Relaxed structures from a DFT study of the reaction O-AlMeCl* + H2O → O-AlCl(OH)* + CH4 (co-reactant's ligand exchange; following O-H* + AlMe2Cl → O-AlMeCl* + CH4; the grafted Al is bonded to one O and one OH of the surface) on hydroxylated monoclinic HfO2(-111), with 2.3 terminal OH and 2.3 bridging OH per nm²

They can include metastable forms and reference structures, such as a clean host or a free molecule. Learned potentials proposed many of the starting structures, and made any amorphous part.

A slab (AlCClH14Hf36O78), relaxed in r2SCAN+rVV10 with the first 45 atoms held:
131
Lattice="11.8704 0 0 -4.9449 11.0328 0 0 0 27.5" pbc="T T F"
H 5.751 0.775 6.004
H 0.148 4.439 6
H 6.411 8.122 6.001
O 6.536 0.742 6.556
O 0.933 4.409 6.553
O 7.196 8.091 6.554
H 7.313 2.317 6.789
H 1.708 5.995 6.787
H -3.897 9.674 6.787
O 7.827 3.063 7.194
O 2.221 6.74 7.193
O -3.384 10.418 7.194
O 10.59 0.437 7.717
O 4.985 4.115 7.717
O -0.62 7.793 7.717
O 4.18 0.523 7.891
O -1.425 4.201 7.891
O 4.84 7.878 7.891
O 1.743 1.992 8.309
Hf 9.5 2.307 8.263
O 8.008 5.67 8.308
Hf 3.895 5.984 8.263
O 2.403 9.348 8.307
Hf -1.71 9.662 8.263
Hf 6.26 0.164 8.485
O 8.253 0.694 8.528
Hf 3.756 2.563 8.468
Hf 0.655 3.841 8.484
O 2.648 4.372 8.528
Hf -1.849 6.241 8.467
Hf 6.92 7.519 8.484
O -2.957 8.05 8.527
Hf 4.416 9.918 8.467
Hf 0.508 0.409 8.787
Hf 6.774 4.087 8.787
Hf 1.168 7.764 8.787
O 5.817 2.115 9.188
O 0.213 5.793 9.187
O 6.478 9.47 9.187
O -0.555 2.245 9.378
O 5.71 5.923 9.378
O 0.105 9.6 9.378
O 8.502 3.201 9.728
O 2.897 6.879 9.728
O -2.708 10.556 9.728
O 3.697 2.754 10.434
O -1.908 6.442 10.433
O 4.354 10.119 10.433
O 6.606 0.145 10.791
O 1.012 3.814 10.785
O 7.273 7.499 10.788
O 0.207 0.3 10.937
O 6.474 3.98 10.937
O 0.865 7.661 10.94
Hf 5.493 1.974 11.294
Hf -0.109 5.649 11.285
Hf 6.148 9.333 11.293
Hf -0.267 2.27 11.544
Hf 5.996 5.955 11.546
O 4.227 0.411 11.642
O -1.377 4.087 11.612
O 4.886 7.769 11.619
Hf 0.388 9.635 11.586
O 9.625 1.681 11.671
Hf 8.514 3.494 11.75
O 4.02 5.362 11.668
Hf 2.902 7.178 11.748
O -1.584 9.03 11.683
Hf -2.691 10.839 11.759
Hf 8.357 0.123 11.98
Hf 2.76 3.801 11.975
Hf -2.85 7.472 11.986
O 1.782 1.773 12.371
O 8.04 5.473 12.362
O 2.42 9.155 12.364
O 7.235 1.953 12.5
O 1.633 5.634 12.487
O -3.974 9.308 12.487
O 4.566 3.022 12.833
O -1.049 6.669 12.831
O 5.202 10.365 12.837
O -0.276 2.528 13.57
O 5.988 6.207 13.581
O 0.345 9.873 13.633
O 8.808 3.513 13.914
O 3.209 7.193 13.912
O -2.385 10.834 14
O 2.431 3.681 14.054
O -3.151 7.346 14.09
O 3.085 11.024 14.079
Hf 1.475 1.675 14.508
Hf 7.745 5.359 14.505
Hf 2.113 9.033 14.509
O 0.01 5.036 14.721
O 6.234 8.749 14.703
O 5.601 1.405 14.762
Hf 7.6 1.931 14.814
Hf 4.504 3.249 14.79
Hf 2.005 5.595 14.802
Hf -1.071 6.812 14.787
Hf -3.69 9.283 14.808
Hf 5.128 10.573 14.8
O 0.212 0.103 14.97
Hf -1.255 3.441 15.036
O 6.523 3.784 15.006
Hf 4.997 7.147 15.034
O 0.919 7.418 14.998
Hf -0.581 10.899 15.156
O 9.664 1.566 15.407
O 4.068 5.257 15.416
O 3.271 1.748 15.51
O -1.461 8.818 15.514
O -2.329 5.306 15.556
O 3.925 9.012 15.566
O 0.427 2.699 16.092
O 6.706 6.42 16.096
O 1.16 10.065 16.084
H 0.941 3.448 16.498
H 7.223 7.143 16.52
H 1.657 10.785 16.546
O 7.324 1.37 16.744
O 1.702 4.995 16.72
O -3.739 8.804 16.726
Al -2.074 8.742 17.224
H 8.099 1.358 17.31
H 2.468 4.96 17.298
Cl -1.397 10.796 17.75
H -0.279 7.063 17.978
H -1.886 6.332 18.092
C -1.326 7.261 18.236
H -1.336 7.471 19.31

A slab (AlCClH14Hf36O78), relaxed in r2SCAN+rVV10 with the first 45 atoms held:
131
Lattice="11.8704 0 0 -4.9449 11.0328 0 0 0 27.5" pbc="T T F"
H 5.751 0.775 6.004
H 0.148 4.439 6
H 6.411 8.122 6.001
O 6.536 0.742 6.556
O 0.933 4.409 6.553
O 7.196 8.091 6.554
H 7.313 2.317 6.789
H 1.708 5.995 6.787
H -3.897 9.674 6.787
O 7.827 3.063 7.194
O 2.221 6.74 7.193
O -3.384 10.418 7.194
O 10.59 0.437 7.717
O 4.985 4.115 7.717
O -0.62 7.793 7.717
O 4.18 0.523 7.891
O -1.425 4.201 7.891
O 4.84 7.878 7.891
O 1.743 1.992 8.309
Hf 9.5 2.307 8.263
O 8.008 5.67 8.308
Hf 3.895 5.984 8.263
O 2.403 9.348 8.307
Hf -1.71 9.662 8.263
Hf 6.26 0.164 8.485
O 8.253 0.694 8.528
Hf 3.756 2.563 8.468
Hf 0.655 3.841 8.484
O 2.648 4.372 8.528
Hf -1.849 6.241 8.467
Hf 6.92 7.519 8.484
O -2.957 8.05 8.527
Hf 4.416 9.918 8.467
Hf 0.508 0.409 8.787
Hf 6.774 4.087 8.787
Hf 1.168 7.764 8.787
O 5.817 2.115 9.188
O 0.213 5.793 9.187
O 6.478 9.47 9.187
O -0.555 2.245 9.378
O 5.71 5.923 9.378
O 0.105 9.6 9.378
O 8.502 3.201 9.728
O 2.897 6.879 9.728
O -2.708 10.556 9.728
O 3.697 2.754 10.434
O -1.908 6.443 10.433
O 4.354 10.119 10.432
O 6.607 0.145 10.792
O 1.012 3.814 10.785
O 7.273 7.499 10.788
O 0.207 0.3 10.937
O 6.474 3.98 10.937
O 0.865 7.66 10.941
Hf 5.493 1.975 11.294
Hf -0.109 5.649 11.285
Hf 6.148 9.333 11.292
Hf -0.267 2.27 11.545
Hf 5.996 5.955 11.545
O 4.227 0.411 11.64
O -1.377 4.087 11.612
O 4.885 7.769 11.618
Hf 0.388 9.635 11.586
O 9.625 1.682 11.671
Hf 8.513 3.494 11.75
O 4.02 5.362 11.668
Hf 2.902 7.178 11.748
O -1.583 9.031 11.683
Hf -2.691 10.84 11.759
Hf 8.357 0.123 11.98
Hf 2.76 3.801 11.975
Hf -2.85 7.471 11.986
O 1.782 1.773 12.371
O 8.04 5.472 12.361
O 2.42 9.155 12.363
O 7.234 1.953 12.501
O 1.633 5.634 12.488
O -3.974 9.308 12.488
O 4.566 3.022 12.834
O -1.049 6.668 12.831
O 5.202 10.365 12.837
O -0.276 2.528 13.571
O 5.988 6.207 13.581
O 0.347 9.876 13.632
O 8.807 3.512 13.914
O 3.209 7.193 13.912
O -2.385 10.836 13.999
O 2.431 3.68 14.055
O -3.152 7.345 14.089
O 3.085 11.024 14.079
Hf 1.475 1.675 14.509
Hf 7.745 5.358 14.504
Hf 2.113 9.034 14.508
O 0.01 5.035 14.722
O 6.234 8.749 14.703
O 5.601 1.406 14.761
Hf 7.599 1.931 14.814
Hf 4.503 3.248 14.791
Hf 2.004 5.596 14.802
Hf -1.072 6.811 14.788
Hf -3.69 9.284 14.806
Hf 5.128 10.573 14.8
O 0.213 0.102 14.971
Hf -1.256 3.441 15.037
O 6.522 3.784 15.007
Hf 4.997 7.147 15.034
O 0.919 7.418 14.996
Hf -0.581 10.899 15.156
O 9.664 1.566 15.408
O 4.067 5.257 15.416
O 3.271 1.747 15.514
O -1.461 8.822 15.505
O -2.33 5.305 15.555
O 3.925 9.012 15.565
O 0.427 2.7 16.093
O 6.706 6.419 16.095
O 1.16 10.065 16.083
H 0.94 3.449 16.499
H 7.224 7.144 16.517
H 1.657 10.785 16.546
O 7.323 1.369 16.744
O 1.7 4.999 16.722
O -3.735 8.797 16.723
Al -2.069 8.73 17.215
H 8.098 1.359 17.312
H 2.463 4.966 17.303
H -0.347 6.893 17.812
Cl -1.394 10.781 17.755
H -1.99 6.353 18.18
C -1.325 7.22 18.193
H -1.153 7.478 19.243

A slab (AlCClH14Hf36O78), relaxed in r2SCAN+rVV10 with the first 45 atoms held:
131
Lattice="11.8704 0 0 -4.9449 11.0328 0 0 0 27.5" pbc="T T F"
H 5.751 0.775 6.004
H 0.148 4.439 6
H 6.411 8.122 6.001
O 6.536 0.742 6.556
O 0.933 4.409 6.553
O 7.196 8.091 6.554
H 7.313 2.317 6.789
H 1.708 5.995 6.787
H -3.897 9.674 6.787
O 7.827 3.063 7.194
O 2.221 6.74 7.193
O -3.384 10.418 7.194
O 10.59 0.437 7.717
O 4.985 4.115 7.717
O -0.62 7.793 7.717
O 4.18 0.523 7.891
O -1.425 4.201 7.891
O 4.84 7.878 7.891
O 1.743 1.992 8.309
Hf 9.5 2.307 8.263
O 8.008 5.67 8.308
Hf 3.895 5.984 8.263
O 2.403 9.348 8.307
Hf -1.71 9.662 8.263
Hf 6.26 0.164 8.485
O 8.253 0.694 8.528
Hf 3.756 2.563 8.468
Hf 0.655 3.841 8.484
O 2.648 4.372 8.528
Hf -1.849 6.241 8.467
Hf 6.92 7.519 8.484
O -2.957 8.05 8.527
Hf 4.416 9.918 8.467
Hf 0.508 0.409 8.787
Hf 6.774 4.087 8.787
Hf 1.168 7.764 8.787
O 5.817 2.115 9.188
O 0.213 5.793 9.187
O 6.478 9.47 9.187
O -0.555 2.245 9.378
O 5.71 5.923 9.378
O 0.105 9.6 9.378
O 8.502 3.201 9.728
O 2.897 6.879 9.728
O -2.708 10.556 9.728
O 3.696 2.761 10.435
O -1.908 6.44 10.431
O 4.356 10.123 10.433
O 6.607 0.147 10.791
O 1.014 3.813 10.787
O 7.273 7.499 10.786
O 0.208 0.3 10.937
O 6.473 3.98 10.938
O 0.866 7.661 10.94
Hf 5.491 1.977 11.294
Hf -0.105 5.647 11.282
Hf 6.148 9.333 11.293
Hf -0.266 2.269 11.544
Hf 5.996 5.956 11.546
O 4.226 0.411 11.637
O -1.375 4.085 11.613
O 4.883 7.77 11.613
Hf 0.39 9.636 11.584
O 9.627 1.681 11.672
Hf 8.514 3.494 11.749
O 4.021 5.363 11.676
O -1.583 9.029 11.683
Hf 2.901 7.178 11.75
Hf -2.69 10.837 11.758
Hf 8.358 0.123 11.981
Hf 2.758 3.803 11.985
Hf -2.852 7.471 11.982
O 1.785 1.772 12.371
O 8.042 5.471 12.36
O 2.422 9.158 12.361
O 7.235 1.954 12.501
O 1.632 5.635 12.489
O -3.975 9.306 12.489
O 4.558 3.017 12.838
O -1.05 6.664 12.823
O 5.205 10.364 12.84
O -0.272 2.522 13.574
O 6.002 6.231 13.577
O 0.351 9.881 13.629
O 8.814 3.511 13.912
O 3.207 7.205 13.917
O -2.385 10.832 13.995
O 2.415 3.676 14.072
O -3.146 7.347 14.086
O 3.09 11.026 14.08
Hf 1.485 1.666 14.502
Hf 7.744 5.36 14.503
Hf 2.117 9.038 14.508
O 0.008 5.037 14.74
O 6.239 8.75 14.716
O 5.609 1.402 14.764
Hf 7.602 1.931 14.815
Hf 4.504 3.247 14.795
Hf 2.016 5.605 14.822
Hf -1.072 6.815 14.772
Hf -3.688 9.279 14.812
Hf 5.132 10.572 14.803
O 0.219 0.1 14.983
Hf -1.257 3.441 15.028
O 6.529 3.782 14.997
Hf 4.997 7.144 15.04
O 0.911 7.424 14.98
Hf -0.576 10.899 15.152
O 9.672 1.569 15.413
O 4.089 5.241 15.352
O 3.273 1.738 15.51
O -1.454 8.825 15.502
O -2.331 5.307 15.554
O 3.928 9.016 15.567
O 0.439 2.699 16.103
O 6.707 6.414 16.095
O 1.159 10.062 16.087
H 0.986 3.392 16.527
H 7.227 7.134 16.521
H 1.657 10.783 16.547
O 7.329 1.366 16.744
O -3.716 8.769 16.73
O 1.823 5.221 16.781
Al -2.048 8.743 17.214
H 8.101 1.355 17.315
H 1.094 5.539 17.32
H -1.436 6.301 17.799
Cl -1.405 10.796 17.754
H -0.09 7.425 18.134
C -1.177 7.294 18.187
H -1.442 7.28 19.248

A slab (AlCClH14Hf36O78), relaxed in r2SCAN+rVV10 with the first 45 atoms held:
131
Lattice="11.8704 0 0 -4.9449 11.0328 0 0 0 27.5" pbc="T T F"
H 5.751 0.775 6.004
H 0.148 4.439 6
H 6.411 8.122 6.001
O 6.536 0.742 6.556
O 0.933 4.409 6.553
O 7.196 8.091 6.554
H 7.313 2.317 6.789
H 1.708 5.995 6.787
H -3.897 9.674 6.787
O 7.827 3.063 7.194
O 2.221 6.74 7.193
O -3.384 10.418 7.194
O 10.59 0.437 7.717
O 4.985 4.115 7.717
O -0.62 7.793 7.717
O 4.18 0.523 7.891
O -1.425 4.201 7.891
O 4.84 7.878 7.891
O 1.743 1.992 8.309
Hf 9.5 2.307 8.263
O 8.008 5.67 8.308
Hf 3.895 5.984 8.263
O 2.403 9.348 8.307
Hf -1.71 9.662 8.263
Hf 6.26 0.164 8.485
O 8.253 0.694 8.528
Hf 3.756 2.563 8.468
Hf 0.655 3.841 8.484
O 2.648 4.372 8.528
Hf -1.849 6.241 8.467
Hf 6.92 7.519 8.484
O -2.957 8.05 8.527
Hf 4.416 9.918 8.467
Hf 0.508 0.409 8.787
Hf 6.774 4.087 8.787
Hf 1.168 7.764 8.787
O 5.817 2.116 9.188
O 0.213 5.793 9.187
O 6.478 9.47 9.187
O -0.556 2.245 9.378
O 5.71 5.923 9.378
O 0.104 9.6 9.378
O 8.502 3.201 9.728
O 2.897 6.879 9.728
O -2.708 10.556 9.728
O 3.696 2.766 10.434
O -1.905 6.439 10.433
O 4.362 10.12 10.435
O 6.611 0.143 10.788
O 1.009 3.824 10.786
O 7.274 7.517 10.794
O 0.208 0.294 10.941
O 6.467 3.98 10.941
O 0.863 7.653 10.938
Hf 5.492 1.981 11.294
Hf -0.108 5.651 11.294
Hf 6.146 9.332 11.295
Hf -0.269 2.276 11.547
Hf 0.389 9.628 11.544
O 4.222 0.412 11.611
O -1.377 4.089 11.62
Hf 5.994 5.962 11.571
O 4.881 7.77 11.607
O 9.627 1.677 11.673
O 4.023 5.358 11.686
O -1.596 9.037 11.671
Hf -2.695 10.857 11.746
Hf 8.51 3.496 11.75
Hf 2.911 7.169 11.76
Hf 8.36 0.121 11.982
Hf 2.755 3.795 11.986
Hf -2.846 7.464 11.979
O 8.035 5.476 12.341
O 1.77 1.794 12.355
O 2.425 9.144 12.357
O 7.236 1.955 12.49
O 1.635 5.628 12.502
O -3.982 9.308 12.543
O 4.543 3 12.843
O -1.05 6.683 12.84
O 5.219 10.352 12.856
O -0.283 2.518 13.58
O 5.984 6.251 13.599
O 0.355 9.872 13.575
O 8.812 3.513 13.915
O 3.211 7.191 13.949
O -2.407 10.877 13.91
O 2.419 3.653 14.083
O -3.161 7.342 14.077
O 3.075 11.03 14.061
Hf 1.471 1.684 14.514
Hf 7.723 5.354 14.499
Hf 2.124 9.032 14.5
O 5.59 1.378 14.729
O -0.008 5.063 14.721
Hf -3.62 9.287 14.744
Hf 7.588 1.921 14.799
Hf 4.492 3.205 14.807
Hf 1.993 5.601 14.809
Hf -1.104 6.875 14.803
Hf 5.149 10.577 14.816
O 6.277 8.754 14.858
O 0.262 0.085 15.027
Hf -1.261 3.467 15.035
O 6.503 3.747 14.963
O 0.894 7.446 15.003
Hf -0.599 10.825 15.038
Hf 5.003 7.139 15.151
O 9.663 1.564 15.413
O 4.059 5.218 15.404
O -1.595 8.937 15.447
O 3.902 9.066 15.505
O 3.26 1.653 15.574
O -2.331 5.336 15.567
O 6.778 6.308 16.037
O 0.421 2.717 16.098
O 1.07 10.065 16.093
H 0.933 3.465 16.505
H 1.588 10.81 16.499
O 7.294 1.336 16.724
O 1.687 5.031 16.733
O -3.814 8.675 16.853
H -2.934 8.774 17.236
H 8.073 1.295 17.285
H 2.455 5.03 17.31
Al 7.203 7.195 17.479
Cl 5.067 7.692 17.882
H -2.667 6.127 18.647
C 8.188 6.407 18.947
H 7.7 5.495 19.302
H 8.276 7.075 19.807

A slab (AlCClH16Hf36O79), relaxed in r2SCAN+rVV10 with the first 45 atoms held:
134
Lattice="11.8704 0 0 -4.9449 11.0328 0 0 0 27.5" pbc="T T F"
H 5.751 0.775 6.004
H 0.148 4.439 6
H 6.411 8.122 6.001
O 6.536 0.742 6.556
O 0.933 4.409 6.553
O 7.196 8.091 6.554
H 7.313 2.317 6.789
H 1.708 5.995 6.787
H -3.897 9.674 6.787
O 7.827 3.063 7.194
O 2.221 6.74 7.193
O -3.384 10.418 7.194
O 10.59 0.437 7.717
O 4.985 4.115 7.717
O -0.62 7.793 7.717
O 4.18 0.523 7.891
O -1.425 4.201 7.891
O 4.84 7.878 7.891
O 1.743 1.992 8.309
Hf 9.5 2.307 8.263
O 8.008 5.67 8.308
Hf 3.895 5.984 8.263
O 2.403 9.348 8.307
Hf -1.71 9.662 8.263
Hf 6.26 0.164 8.485
O 8.253 0.694 8.528
Hf 3.756 2.563 8.468
Hf 0.655 3.841 8.484
O 2.648 4.372 8.528
Hf -1.849 6.241 8.467
Hf 6.92 7.519 8.484
O -2.957 8.05 8.527
Hf 4.416 9.918 8.467
Hf 0.508 0.409 8.787
Hf 6.774 4.087 8.787
Hf 1.168 7.764 8.787
O 5.817 2.116 9.188
O 0.213 5.793 9.187
O 6.478 9.47 9.187
O -0.556 2.245 9.378
O 5.71 5.923 9.378
O 0.104 9.6 9.378
O 8.502 3.201 9.728
O 2.897 6.879 9.728
O -2.708 10.556 9.728
O 3.695 2.775 10.436
O -1.899 6.443 10.432
O 4.364 10.128 10.435
O 6.61 0.146 10.794
O 1.017 3.825 10.795
O 7.276 7.521 10.787
O 0.207 0.295 10.942
O 6.467 3.982 10.944
O 0.866 7.652 10.941
Hf 5.477 1.992 11.313
Hf -0.099 5.649 11.294
Hf 6.146 9.333 11.293
Hf -0.266 2.281 11.547
Hf 0.389 9.632 11.542
O 4.217 0.408 11.602
O -1.376 4.091 11.605
Hf 5.994 5.966 11.567
O 4.875 7.773 11.585
O 9.628 1.678 11.674
Hf 8.513 3.501 11.742
O 4.029 5.358 11.705
O -1.596 9.036 11.671
Hf -2.698 10.856 11.745
Hf 2.911 7.167 11.758
Hf 8.36 0.12 11.978
Hf 2.775 3.783 12.014
Hf -2.844 7.467 11.971
O 8.038 5.484 12.327
O 1.765 1.793 12.362
O 2.428 9.147 12.353
O 7.242 1.956 12.493
O 1.639 5.625 12.517
O -3.989 9.304 12.543
O -1.049 6.678 12.842
O 4.523 2.958 12.87
O 5.211 10.342 12.863
O -0.291 2.526 13.581
O 6.005 6.318 13.585
O 0.363 9.885 13.575
O 8.845 3.525 13.895
O 3.21 7.211 13.943
O -2.411 10.861 13.895
O 8.012 0.005 14.069
O 2.422 3.652 14.121
O -3.154 7.352 14.075
Hf 1.465 1.679 14.511
Hf 7.731 5.37 14.472
Hf 2.127 9.036 14.489
Hf 7.593 1.954 14.74
O -0.008 5.071 14.735
Hf -3.618 9.29 14.741
O 5.603 1.381 14.786
O 6.506 3.776 14.779
Hf 1.994 5.611 14.81
Hf -1.103 6.88 14.802
Hf 5.147 10.585 14.82
Hf 4.473 3.209 14.908
O 6.282 8.766 14.891
O 0.256 0.089 15.026
Hf -1.256 3.476 15.041
O 0.895 7.456 15.004
Hf -0.61 10.834 15.034
Hf 5 7.154 15.137
O 9.632 1.567 15.421
O 4.058 5.26 15.401
O -1.59 8.944 15.453
O 3.897 9.076 15.511
O 3.232 1.599 15.564
O -2.335 5.343 15.568
O 6.756 6.265 16.047
O 0.415 2.712 16.102
O 1.066 10.057 16.11
H 0.933 3.459 16.505
H 1.57 10.766 16.549
O 1.695 5.022 16.733
O 7.25 1.691 16.778
O -3.796 8.648 16.849
H 5.957 2.616 17.139
O 5.137 3.203 17.087
H 5.453 4.104 17.239
H -2.905 8.736 17.213
H 8.032 1.683 17.337
H 2.465 4.994 17.307
Al 7.207 7.181 17.466
Cl 5.077 7.686 17.894
H -2.701 6.03 18.623
C 8.172 6.358 18.932
H 7.65 5.473 19.307
H 8.3 7.029 19.785

A slab (AlCClH16Hf36O79), relaxed in r2SCAN+rVV10 with the first 45 atoms held:
134
Lattice="11.8704 0 0 -4.9449 11.0328 0 0 0 27.5" pbc="T T F"
H 5.751 0.775 6.004
H 0.148 4.439 6
H 6.411 8.122 6.001
O 6.536 0.742 6.556
O 0.933 4.409 6.553
O 7.196 8.091 6.554
H 7.313 2.317 6.789
H 1.708 5.995 6.787
H -3.897 9.674 6.787
O 7.827 3.063 7.194
O 2.221 6.74 7.193
O -3.384 10.418 7.194
O 10.59 0.437 7.717
O 4.985 4.115 7.717
O -0.62 7.793 7.717
O 4.18 0.523 7.891
O -1.425 4.201 7.891
O 4.84 7.878 7.891
O 1.743 1.992 8.309
Hf 9.5 2.307 8.263
O 8.008 5.67 8.308
Hf 3.895 5.984 8.263
O 2.403 9.348 8.307
Hf -1.71 9.662 8.263
Hf 6.26 0.164 8.485
O 8.253 0.694 8.528
Hf 3.756 2.563 8.468
Hf 0.655 3.841 8.484
O 2.648 4.372 8.528
Hf -1.849 6.241 8.467
Hf 6.92 7.519 8.484
O -2.957 8.05 8.527
Hf 4.416 9.918 8.467
Hf 0.508 0.409 8.787
Hf 6.774 4.087 8.787
Hf 1.168 7.764 8.787
O 5.817 2.116 9.188
O 0.213 5.793 9.187
O 6.478 9.47 9.187
O -0.556 2.245 9.378
O 5.71 5.923 9.378
O 0.104 9.6 9.378
O 8.502 3.201 9.728
O 2.897 6.879 9.728
O -2.708 10.556 9.728
O 3.694 2.772 10.438
O -1.9 6.44 10.433
O 4.363 10.126 10.434
O 6.609 0.148 10.794
O 1.017 3.824 10.795
O 7.276 7.519 10.789
O 0.207 0.296 10.94
O 6.467 3.981 10.944
O 0.865 7.649 10.94
Hf 5.475 1.993 11.317
Hf -0.099 5.648 11.295
Hf 6.146 9.332 11.293
Hf -0.266 2.28 11.547
Hf 0.389 9.63 11.539
O 4.218 0.408 11.611
O -1.376 4.091 11.61
Hf 5.994 5.965 11.568
O 4.877 7.773 11.589
O 9.627 1.679 11.673
Hf 8.513 3.503 11.742
O 4.027 5.357 11.699
O -1.597 9.036 11.668
Hf -2.699 10.856 11.744
Hf 2.912 7.167 11.758
Hf 8.36 0.12 11.975
Hf 2.776 3.783 12.018
Hf -2.844 7.465 11.972
O 8.036 5.482 12.332
O 2.428 9.147 12.348
O 1.763 1.793 12.363
O 7.242 1.959 12.496
O 1.639 5.622 12.519
O -3.988 9.306 12.54
O -1.048 6.678 12.842
O 4.529 2.97 12.876
O 5.212 10.347 12.858
O -0.296 2.521 13.584
O 5.997 6.298 13.586
O 0.358 9.862 13.57
O 8.83 3.522 13.899
O 3.206 7.214 13.94
O -2.415 10.865 13.896
O 8.011 0 14.064
O 2.419 3.644 14.123
O -3.155 7.352 14.073
Hf 1.463 1.679 14.513
Hf 7.723 5.37 14.482
Hf 2.126 9.031 14.486
O 5.596 1.368 14.747
Hf 7.588 1.946 14.737
O -0.01 5.067 14.74
Hf -3.623 9.289 14.741
Hf 1.994 5.61 14.805
Hf -1.105 6.879 14.803
Hf 5.143 10.583 14.817
Hf 4.484 3.22 14.917
O 6.505 3.766 14.855
O 6.275 8.769 14.868
O 0.252 0.091 15.028
Hf -1.263 3.474 15.04
O 0.894 7.452 15.009
Hf -0.61 10.827 15.018
Hf 5.002 7.151 15.143
O 9.623 1.568 15.424
O 4.052 5.26 15.381
O -1.593 8.941 15.452
O 3.896 9.075 15.511
O 3.224 1.595 15.589
O -2.338 5.342 15.566
O 6.77 6.305 16.029
O 0.41 2.714 16.107
O 1.061 10.059 16.106
H 0.929 3.463 16.503
H 1.575 10.775 16.526
O 1.712 5.018 16.733
O 7.233 1.614 16.772
O -3.805 8.667 16.848
H 5.95 2.484 17.129
O 5.07 2.99 17.11
H -2.912 8.749 17.206
H 8.013 1.634 17.334
H 2.495 5.028 17.292
H 4.426 2.423 17.549
Al 7.207 7.188 17.468
Cl 5.084 7.708 17.892
H -2.66 6.09 18.603
C 8.205 6.382 18.921
H 7.708 5.475 19.276
H 8.315 7.043 19.784

A slab (AlCClH16Hf36O79), relaxed in r2SCAN+rVV10 with the first 45 atoms held:
134
Lattice="11.8704 0 0 -4.9449 11.0328 0 0 0 27.5" pbc="T T F"
H 5.751 0.775 6.004
H 0.148 4.439 6
H 6.411 8.122 6.001
O 6.536 0.742 6.556
O 0.933 4.409 6.553
O 7.196 8.091 6.554
H 7.313 2.317 6.789
H 1.708 5.995 6.787
H -3.897 9.674 6.787
O 7.827 3.063 7.194
O 2.221 6.74 7.193
O -3.384 10.418 7.194
O 10.59 0.437 7.717
O 4.985 4.115 7.717
O -0.62 7.793 7.717
O 4.18 0.523 7.891
O -1.425 4.201 7.891
O 4.84 7.878 7.891
O 1.743 1.992 8.309
Hf 9.5 2.307 8.263
O 8.008 5.67 8.308
Hf 3.895 5.984 8.263
O 2.403 9.348 8.307
Hf -1.71 9.662 8.263
Hf 6.26 0.164 8.485
O 8.253 0.694 8.528
Hf 3.756 2.563 8.468
Hf 0.655 3.841 8.484
O 2.648 4.372 8.528
Hf -1.849 6.241 8.467
Hf 6.92 7.519 8.484
O -2.957 8.05 8.527
Hf 4.416 9.918 8.467
Hf 0.508 0.409 8.787
Hf 6.774 4.087 8.787
Hf 1.168 7.764 8.787
O 5.817 2.116 9.188
O 0.213 5.793 9.187
O 6.478 9.47 9.187
O -0.556 2.245 9.378
O 5.71 5.923 9.378
O 0.104 9.6 9.378
O 8.502 3.201 9.728
O 2.897 6.879 9.728
O -2.708 10.556 9.728
O 3.7 2.766 10.434
O -1.905 6.444 10.432
O 4.36 10.127 10.439
O 6.619 0.144 10.797
O 1.009 3.824 10.782
O 7.271 7.522 10.796
O 0.208 0.296 10.943
O 6.467 3.976 10.942
O 0.863 7.654 10.938
Hf 5.498 1.977 11.296
Hf -0.109 5.651 11.292
Hf 6.133 9.343 11.313
Hf -0.268 2.277 11.544
Hf 0.393 9.632 11.544
O 4.225 0.413 11.608
O -1.381 4.091 11.609
Hf 5.993 5.965 11.557
O 4.876 7.767 11.601
O 9.63 1.679 11.686
Hf 8.51 3.496 11.748
O 4.022 5.355 11.682
O -1.595 9.039 11.67
Hf -2.693 10.858 11.743
Hf 2.908 7.167 11.759
Hf 8.38 0.109 12.01
Hf 2.757 3.794 11.983
Hf -2.849 7.468 11.973
O 8.028 5.483 12.331
O 1.774 1.796 12.35
O 2.422 9.142 12.364
O 7.241 1.948 12.508
O 1.629 5.623 12.501
O -3.981 9.311 12.546
O 4.545 2.997 12.846
O -1.054 6.682 12.84
O 5.212 10.331 12.884
O -0.263 2.554 13.57
O 5.98 6.255 13.589
O 0.349 9.874 13.577
O 8.803 3.547 13.903
O 3.204 7.174 13.933
O -2.401 10.884 13.904
O 2.425 3.659 14.084
O -3.168 7.347 14.074
O 3.074 11.014 14.099
Hf 1.471 1.69 14.503
Hf 7.724 5.362 14.487
Hf 2.119 9.024 14.503
O 5.587 1.385 14.749
O -0.009 5.077 14.729
Hf -3.633 9.298 14.726
Hf 7.589 1.934 14.793
Hf 4.491 3.207 14.81
Hf 1.988 5.601 14.808
Hf -1.108 6.884 14.801
O 6.274 8.753 14.883
Hf 5.119 10.578 14.91
O 0.267 0.1 15.005
Hf -1.268 3.482 15.018
O 6.502 3.755 14.968
O 0.89 7.448 15.011
Hf -0.6 10.827 15.04
Hf 5.001 7.129 15.127
O 9.66 1.614 15.355
O 4.059 5.224 15.423
O -1.609 8.941 15.453
O 3.883 8.997 15.525
O 3.253 1.658 15.579
O -2.338 5.354 15.568
O 6.765 6.31 16.038
O 0.402 2.707 16.106
O 1.064 10.064 16.097
H 0.917 3.457 16.506
H 1.591 10.814 16.487
O 7.337 1.307 16.715
O 1.687 5.017 16.733
O -3.81 8.701 16.869
H 8.143 1.199 17.228
H -2.901 8.777 17.189
O 5.392 10.655 17.18
H 2.467 5.003 17.294
H 11.169 0.058 17.402
Al 7.278 7.169 17.459
H 5.388 9.771 17.598
Cl 5.165 7.682 18.027
H -2.484 6.251 18.568
C 8.335 6.35 18.859
H 7.976 5.34 19.078
H 8.306 6.911 19.796
